DFT results

isolated (101̄0)-oriented La₂O₃ film with 4 cation layers, taken from the hexagonal P-3m1 structure, 3.9 × 3.9 × 6.1 Å cell setting, 2×1 lateral supercell, uptake of 5 H₂O per 48 Å² of each surface by LDA on r²SCAN+rVV10 geometries (remark: not checked against measurements) → relative energy with respect to bulk hexagonal P-3m1 and gas-phase H₂O at 0 K -518.9 meV per cation